formula; symmetry; case; method; remark; result; experiment
chalcopyrite CdSiAs2; I-42d; -; evGW0 from r²SCAN; -; lowest direct quasiparticle bandgap at the evGW₀ level 1.55 eV; band gap = 1.6 eV (chalcopyrite, 298 K)
Ag2CdGeTe4; I-4; -; r²SCAN+rVV10; -; "ρ 5.97 g/cm³; E_hull (compound itself excluded from the hull) 6 meV/atom; cohesive energy 2.89 eV/atom"; -
Sr5La5CuNi4O20; P1; N_i; DFT (r2SCAN); -; "N–host binding energy for a single guest atom -2.61 eV; relaxation volume of one N interstitial 11.2 Å3; change in total magnetization of the cell upon insertion of one N atom -1 μB"; -
Nd2PtO4; Cmce; -; DFT (r2SCAN); 4f moments left out; magnetization M 0.00 μ_B/atom; -
La3HgO2; P-3m1; -; DFT (r2SCAN); -; enthalpy of formation -2.10 eV/atom; -
ZrV2C; Cmmm; (041) surface plane; r²SCAN+rVV10; -; electron work function 3.48 eV; -
LuBi(BO3)2; R-3; (0001) surface plane; DFT (r2SCAN); -; γ_surf 0.74 J/m^2; -
Pt3Ag2; R-3m; -; BEEF-vdW; -; enthalpy of formation -0.02 eV/atom; -
Zn2SnGeP4; I-4; -; DFT (r2SCAN); -; E_form of the lowest-energy stoichiometric antisite pair 0.05 eV; -
LiPdAl2; Fm-3m; (111) surface plane; DFT (PBEsol); -; electron work function 3.39 eV; -
Sr4PdBi8; Pmm2; (113) surface; DFT (r2SCAN); on the Pd side of (113), S next to Sr, H to Bi and Sr; r2SCAN energy of H2S fragments coadsorbed on neighboring sites -0.66 eV; -
Cs3TaO4; Pnma; -; DFT (r2SCAN); -; atomic volume 25.0 Å³/atom; -
MnN; F-43m; -; DFT (r2SCAN); -; magnetization M 0.00 μ_B/atom; -
CuCdGaS3; Cm; -; HSE06+D3; -; "calculated lowest direct bandgap 1.55 eV; calculated E_g (with SOC) 1.55 eV; ρ 4.70 g/cm³; E_hull (compound itself excluded from the hull) 28 meV/atom"; -
Nd2Pt2O7; Fd-3m; -; hybrid DFT (HSE06); 4f levels left out; calculated VBM–CBM gap 2.70 eV; -
La4AuTe3; Cmmm; (010) surface plane; r²SCAN+rVV10; -; γ_surf 0.68 J/m^2; -
SrPtIn4; Cmcm; -; DFT (r2SCAN); -; bulk modulus K 61 GPa; -
UNiSb2; P4/nmm; H_i; DFT (r2SCAN); -; "H–host binding energy for a single guest atom -0.46 eV; relaxation volume of one H interstitial 7.4 Å3; change in total magnetization of the cell upon insertion of one H atom 0.21 μB"; -
Ta2CoB2; P4/mbm; -; DFT (r2SCAN); -; "ρ 13.16 g/cm³; E_hull (compound itself excluded from the hull) 18 meV/atom; cohesive energy 7.31 eV/atom; N(E_F) 0.31 per eV per atom"; -
CaNbO4; P-1; -; DFT (r2SCAN); -; "ρ 3.86 g/cm³; E_hull (compound itself excluded from the hull) 67 meV/atom; cohesive energy 6.16 eV/atom"; -
MnRh2Te4; C2/m; -; r²SCAN+rVV10; -; layer exfoliation energy 26.0 meV/Å^2; -
CdSnGeAsP; P1; -; DFT (r2SCAN); -; "G-modulus 31 GPa; Young's modulus E 78 GPa"; -
TiTaN; P3m1; (01-11) surface; DFT (r2SCAN); on the TiN side of (01−11); activation barrier E_a for dissociative adsorption of CO2(g) calculated with the r2SCAN functional 0.00 eV; -
ordered Mg0.2Hg0.8Te; I-4m2; -; the study of doping limits (r²SCAN+rVV10, against HSE06's band edges); -; "n-type doping limit below the conduction band minimum -0.421 eV; p-type pinning energy relative to the VBM -0.12 eV"; -